First-principles data

According to r2SCAN+rVV10, amorphous 53.8Al₂O₃-33.8SiO₂-12.3SrO (mol%) (remark: a learned potential made the glass) has a density of 2.978 g/cm^3, a Young's modulus of 104.081 GPa, a mean cationic coordination number ⟨CN⟩ of 4.458, a mean bond length of 1.863 Å and a formation energy relative to the pure elements of -3.163 eV atom⁻¹.
According to r2SCAN+rVV10, amorphous 58TiO₂-13.6Ta₂O₅-23.7GeO₂-4.7Nb₂O₅ (mol%) (remark: a learned potential made the glass; this method failed its lab check; its conductivities tend to be low) has an Allen–Feldman κ at 100 K of 0.411 W/m-K, an Allen–Feldman κ at 150 K of 0.572 W/m-K, an Allen–Feldman κ at 200 K of 0.687 W/m-K, an Allen–Feldman κ at 250 K of 0.771 W/m-K, an Allen–Feldman κ at 400 K of 0.916 W/m-K and an Allen–Feldman κ at 500 K of 0.964 W/m-K.